EuFe2Cl8 [P2/c] by r2SCAN+U+rVV10 → barycentre of the filled part of the Cl 3p band referenced to the valence band edge E_v -3.68 eV